Computed values

Task: estimate the B3LYP-D4/C-PCM with no outer waters result for [Sr(SO₄)(H₂O)₇] (solvent: water) (dodecahedral, singlet, ligand bound by 1 sulfuryl O; ligand, in any protonation state: sulfate).
Answer: largest harmonic wavenumber 3851 1/cm

Task: estimate the r²SCAN result for a Zn atom (bonded to 4 O; 2.62 Å from the defect) at interstitial H (charge -1; as H on metal; nearest metals In at 1.8 Å, Ga at 2.4 Å, Zn at 2.6 Å, Zn at 2.7 Å and Ga at 3.3 Å) in amorphous multicomponent oxide with In, Ga and Zn cations in a mole ratio of 1:1:4 (remark: such values missed their lab check; a learned potential made the glass; usually not the lowest form at this charge).
Answer: ⁶⁷Zn C_Q 17.1 MHz and asymmetry ηQ of the quadrupole coupling tensor 0.29

Task: estimate the r2SCAN+rVV10//rev-vdW-DF2 result for the reaction Al(MeCp)(CH3)* → Al(CH3)* + (MeCp)* on Al/Sc-terminated Al3Sc(111) (remark: this method puts whole depositions too far uphill).
Answer: energy of reaction with all species adsorbed separately -0.93 eV

Task: estimate the transition-state theory on ωB97M-V//r2SCAN+rVV10 result for tricarbonyl(trimethylenemethane)ruthenium adsorbed on amorphous InGaZnO₄ with 6.9 OH per 100 Å² of surface (1.16 nm² periodic slab model) (remark: not checked against measurements; one patch of a glass that a learned potential made; the slab has a lower form).
Answer: Arrhenius activation energy for molecular desorption (250 °C) 0.69 eV, log10[k_des,mol (s⁻¹)] at 150 °C 8.9, log10[k_des,mol (s⁻¹)] at 250 °C 10.5, log10[k_des,mol (s⁻¹)] at 350 °C 11.5 and log10[k_des,mol (s⁻¹)] at 450 °C 12.3

Task: estimate the HSE result for C incorporated on the O sublattice in m-HfO₂ (charge +3, spin 1/2, on the O site with 3 Hf at a mean 2.08 Å, about C1 symmetry, nucleus: Hf with 7 O at 2.07 to 2.20 Å, 2.91 Å from the atom with the most spin) (remark: the isotropic part lacks core polarization).
Answer: ¹⁷⁷Hf HFC principal value Aii (lowest in magnitude) 12.9 MHz, ¹⁷⁷Hf A-tensor eigenvalue of intermediate magnitude 13.0 MHz and ¹⁷⁷Hf principal hyperfine coupling constant (largest in magnitude) 18.1 MHz

Task: estimate the r²SCAN result for an In atom (with a share of the trapped electrons; neighbours O at 2.03, 2.22, 2.24 and 2.27 Å; nearest metal Ga at 2.69 Å; 1.77 Å from the defect) at an O vacancy (charge 0; the missing O was bonded to 3 In and 1 Ga; nearest metals Ga at 1.4 Å, In at 1.8 Å, In at 2.3 Å, In at 2.9 Å and Ga at 3.7 Å) in amorphous In-Ga-Zn oxide (In:Ga:Zn = 3:2:1) (remark: a learned potential made the glass; the structure isn't a minimum in HSE06).
Answer: gain ΔNs in sphere-integrated s-state occupation, referenced to the same atom in the defect-free system 0.09

Q: What does rev-vdW-DF2 give for TiCl4 adsorbed on N/Ti-terminated TiN(100) (remark: this method missed its lab check on binding energies)?
A: The harmonic Gibbs free energy of adsorption at 10 Pa and 200 °C is -2.41 eV, the harmonic Gibbs free energy of adsorption at 10 Pa and 300 °C is -2.13 eV and the harmonic Gibbs free energy of adsorption at 10 Pa and 400 °C is -1.84 eV.

Q: What does r²SCAN give for slip by 1/3[-12-10] on (10-10) in ZnO [P63mc] (between atomic planes 1.83 Å apart, under 3% compressive strain along the plane's normal, counting the work against that constant stress)?
A: The magnitude of the slip vector is 3.236 Å.

Q: What does transition-state theory with Eckart tunneling on r2SCAN-D4//ωB97X-D3(BJ) give for the gas-phase oxidative addition Co(CO)2(NO) + HCl → CoHCl(CO)2(NO) (remark: the same calculation in ωB97M-V missed its lab check on rates; spin-contaminated; may be far slower at low pressure)?
A: The log10(k∞/cm³ molecule⁻¹ s⁻¹) at 100 °C is -11.1, the log10(k∞/cm³ molecule⁻¹ s⁻¹) at 200 °C is -11.5, the log10(k∞/cm³ molecule⁻¹ s⁻¹) at 300 °C is -11.8 and the log10(k∞/cm³ molecule⁻¹ s⁻¹) at 400 °C is -11.9.

Task: estimate the RPBE ΔSCF on r2SCAN+rVV10 geometries result for a surface Ir atom (bonded to 9 Ir, and to C and Al of the adsorbate; 0.2 Å above the adsorbate-free surface's top heavy atom) beside intact adsorbed AlMe2Cl on adsorbate-free Ir(111) (θ = 0.98 nm⁻²) (remark: its lab check passed, but had no case like this; partly dissociated, with a bond stretched by over 18%).
Answer: Ir 4f7/2 core-level binding energy relative to EF (calibrated against one experimental peak) 60.54 eV and Ir 4f7/2 binding energy shift relative to the substrate peak -0.27 eV

Task: estimate the harmonic transition-state theory on rev-vdW-DF2 result for the reaction Ru(C2H5)Cp(CO)2* → Ru(C2H5)Cp(CO)* + CO* on Ru(0001) precovered with 1.9 (Cp) per nm² (periodic surface cell of 1.59 square nanometres) (remark: this method missed its lab check on clean surfaces' barriers; may be too fast, as any rise to the separated fragments isn't counted).
Answer: base-10 logarithm of the forward reaction rate constant in s⁻¹ at 200 °C 12.1, base-10 logarithm of the forward reaction rate constant in s⁻¹ at 300 °C 12.3, base-10 logarithm of the forward reaction rate constant in s⁻¹ at 400 °C 12.4 and log₁₀ of the reaction probability per gas-surface collision at 300 °C, without blocking by the layer 0.0

Task: estimate the r²SCAN result for interstitial Fe in 4H-SiC (net spin moment: 0 μB for charge +2, 1 μB for charge +1, metastable defect configuration for charge +1).
Answer: generalized coordinate change ΔQ, charge states +2/+1 0.82 amu^½ Å and largest single-atom relaxation between charge states +2 and +1 0.06 Å

Q: What does r2SCAN+rVV10 give for ZrO₂ doped with 12.5% Ta (cation-site basis) in the polar orthorhombic Pca2_1 phase, with 3.12% cation vacancies (cation-site basis) as charge compensation (stress-free, single Zr₂₇Ta₄O₆₄ special quasirandom structure, collective polarization reversal through the Pbcm intermediate with oxygen crossing the cation planes)?
A: The average anion displacement relative to the cations is 0.681 Å and the effective charge per anion over the polarization reversal path is -2.04 e.

Q: What does HSE06 ΔSCF on r2SCAN+rVV10 geometries give for a Si atom (in Cl2Si; bonded to 2 Cl, and to 2 O of the surface) of reacted SiCl4 (split into Cl2Si (on O) and 2 × Cl (on Al)) on bare a-Al₂O₃ (θ = 0.90 nm⁻²) (remark: not checked against measurements; one small patch, and a learned potential made the glass; other products may be lower)?
A: The ΔEB(Si 2p3/2) relative to Si bound to 4 Cl in SiCl₄(g) is -0.49 eV.

Q: What does PBE0-D3(BJ)//ωB97X-D3(BJ) give for the reaction Rh(CO)(NO)(g) + e⁻ → Rh(NO)(g) + CO⁺(g) + 2e⁻ (remark: not checked against measurements)?
A: The thermodynamic threshold (T = 0 K) is 16.04 eV.

Task: estimate the PBEsol on rescaled r2SCAN geometries result for interstitial O in cubic PtAl₂ [Fm3̄m, #225] (in equilibrium with O₂ at 1 bar, compound phases excluded) (remark: not checked against measurements; a lower, broken-up form of the interstitial isn't counted; beyond the dilute limit, so only a formal value).
Answer: base-10 logarithm of the solid solubility of oxygen at 100 °C in atoms per matrix atom 16.9, base-10 logarithm of the solid solubility of oxygen at 400 °C in atoms per matrix atom 7.8 and base-10 logarithm of the solid solubility of oxygen at 800 °C in atoms per matrix atom 3.6

Q: What does r2SCAN+rVV10//rev-vdW-DF2 give for the reaction MoH2Cp2(g) + 10 HCOOH(g) → Mo(s) + 20 CO(g) + 16 H2(g) (remark: this method missed its lab check, putting depositions too far uphill)?
A: The electronic energy change of the reaction, ΔE is 25.70 eV, the thermodynamic driving force as ΔG of reaction at 200 °C, each gas at 1 bar is 5.05 eV, the thermodynamic driving force as ΔG of reaction at 300 °C, each gas at 1 bar is 1.58 eV and the thermodynamic driving force as ΔG of reaction at 400 °C, each gas at 1 bar is -1.92 eV.

Task: estimate the HSE result for interstitial H in a metal/insulator/metal stack of amorphous SiO₂ between Mo(110) electrodes, with 1.8 more O per nm² (1.0 Å from the outermost atomic plane of the electrode at interface 1, 8.9×10¹³ cm⁻²) (remark: one site in one model; only its sign was checked against measurements).
Answer: ΔΦB,n (> 0 when the effective work function increases) 0.03 eV

Task: estimate the r2SCAN+rVV10 result for OH adsorbed on α-quartz SiO2(0001) with 9.7 geminal silanols per nm² (coverage 0.70 per nm², intact) (remark: this method missed its lab check).
Answer: E_slab+ads − E_slab − E_ads,free -0.41 eV

Q: What does r²SCAN give for interstitial F in cubic Mo₃Si [Pm3̄n, #223] (lowest-energy site, F coordinated by 1 Si and 3 Mo, F from HF with H₂ as by-product) (remark: not checked against measurements)?
A: The E_sol (no ZPE) is 4.79 eV and the solution energy E_sol including zero-point energy is 4.75 eV.

Task: estimate the DLPNO-CCSD(T)/CBS//B3LYP-D4 plus ωB97M-V/SMD solvation result for hydrolysis of the Si–Ge bond in the SiGe cluster model SiH₂(OH)-GeH₃ by H2O in aqueous solution (+3 explicit H2O, pure H2O, associative) (remark: this method missed its lab check; in ωB97M-V/SMD it lies below a neighboring minimum, so is no barrier from that side).
Answer: first transition-state Gibbs energy referenced to infinitely separated reactants (silicon–oxygen bond formation and 2 hydrogen transfers, 25 °C) 92.8 kJ/mol and free energy of the second transition state (Si–Ge bond breaking) relative to the isolated reactants at 25 °C 92.2 kJ/mol

Task: estimate the optB88-vdW//rev-vdW-DF2 result for CCHCHCO* → CCHCHC* + O* on Rh(111) (remark: the same calculation in rev-vdW-DF2 missed its lab check).
Answer: forward activation barrier from the adsorbed reactant 1.67 eV

Task: estimate the r²SCAN result for V_O + F near the interface of a-HfO₂ on a-In₃GaZn₂O₈ (5.1 angstroms inside the HfO₂ (amorphous) from interface 1) (remark: one site in one model; the defect moves or rebonds away from this site; a lower structure may be missing; not checked against measurements).
Answer: Eb(F) at EF = EV of a-In₃GaZn₂O₈ (vs. free F atom, Eb > 0 means bound) 4.29 eV, energy gain on capture of a free F atom (positive if bound), Fermi level at the centre of the a-In₃GaZn₂O₈ gap 4.88 eV and fluorine binding energy (positive when bound, relative to the free atom) for EF at the bottom of the conduction band of amorphous In₃GaZn₂O₈ 5.48 eV

Q: What does r2SCAN with HSE06 band edges give for H on Ge's site in diamond-cubic Ge [Fd-3m] (remark: an unsure finite-size correction; a charge may not be stable; spin-orbit coupling matters here, and is left out; a less sure level; this method missed its lab check)?
A: The triple acceptor level (2-/3-) above Ev is 0.66 eV and the triple acceptor level (2-/3-) below Ec is 0.10 eV.

Task: estimate the r2SCAN+rVV10 result for magnesium-doped HfO₂ in the polar Pca2_1 phase, Mg on 3.12% of cation sites with compensating V_O on 1.56% of O sites ((111) film, +1% epitaxial strain, one Hf₃₁MgO₆₃ SQS supercell) (remark: not checked against measurements).
Answer: a-axis lattice constant 5.249 Å, unit-cell parameter b 5.040 Å and c-axis length 5.068 Å

Q: What does scalar-relativistic MP2 give for an isolated system of one neutral argon atom and one neutral osmium atom (collision: head-on, energy: CM frame, electronic state: lowest found) (remark: not checked against measurements; lacks spin-orbit coupling, which matters here)?
A: The r_min(E = 1 eV) is 2.298 Å, the r_min(E = 3 eV) is 1.955 Å, the r_min(E = 10 eV) is 1.616 Å, the r_min(E = 30 eV) is 1.348 Å and the r_min(E = 100 eV) is 1.071 Å.

Q: What does scalar-relativistic Hartree-Fock give for an isolated pair of neutral Sn and W atoms (lowest electronic state found, relative to the separate atoms) (remark: not checked against measurements; lacks spin-orbit coupling, which matters here)?
A: The interaction energy at a separation of 1.8 Å is 11.81 eV, the interaction energy at a separation of 2 Å is 5.039 eV, the interaction energy at a separation of 2.2 Å is 1.895 eV and the interaction energy at a separation of 2.4 Å is 0.487 eV.

Task: estimate the TASK on r2SCAN geometries result for crystalline Si₃Ge (P-4m2) with 1.9×10²⁰ cm⁻³ of In impurities at 1.56% Ge-site occupancy (ordered alloy supercell, periodic charge-neutral doping, pristine r2SCAN lattice constants, SOC not included) (remark: not checked against measurements).
Answer: Ω_cell × rms hole–dopant matrix element Mkk′ for k and k′ 0.40 Å⁻¹ apart at 0.08 eV from the band edge 340 eV Å³

Task: estimate the PBE0-D3(BJ)//ωB97X-D3(BJ) result for the gas-phase DEA reaction VOCl₂ + e⁻ → VOCl + Cl⁻ (remark: not checked against measurements).
Answer: thermodynamic threshold (T = 0 K) 0.49 eV

Task: estimate the binary-encounter-Bethe (BEB) theory on Hartree-Fock orbitals with an ωB97M-V threshold result for gaseous Ga(NH2)2 (name: diamidogallium) (remark: not checked against measurements).
Answer: total ionisation cross section σ_ion for 8 eV electrons 0.0120 Å², total ionisation cross section σ_ion for 10 eV electrons 0.267 Å², total ionisation cross section σ_ion for 12 eV electrons 0.751 Å², total ionisation cross section σ_ion for 15 eV electrons 1.68 Å², total ionisation cross section σ_ion for 20 eV electrons 3.33 Å² and total ionisation cross section σ_ion for 30 eV electrons 5.67 Å²

Q: What does transition-state theory on rev-vdW-DF2//r2SCAN+rVV10 give for the reaction GeH3SiH3(g) → GeH3* + SiH3* (dissociative adsorption) at two neighbouring rebonded atoms at a step's foot (bare Si and bare Si) on stepped Si(001)-(2×1) with rebonded SB steps, H-terminated except at the reaction site (4.73 nm² simulation cell) (remark: r2SCAN+rVV10 missed its lab check on barriers)?
A: The log10 of the rate coefficient in s⁻¹ for crossing the barrier out of the adsorbed state at 800 °C is 11.2 and the log10 of the rate coefficient in s⁻¹ for crossing the barrier out of the adsorbed state at 1000 °C is 11.3.

Task: estimate the r2SCAN + Boltzmann transport result for fcc Al(111) with 3.6 nm⁻² of O, randomly deposited and then annealed (averaged over 2 configurations, surface cell area 111 Å²) (remark: this method missed its lab check; the samples are probably one ordered structure).
Answer: 1 - p (0 for a specular surface) 0.885 and thickness-normalized surface resistivity contribution, Δρ·t per surface, thick film 8.38 μΩ cm nm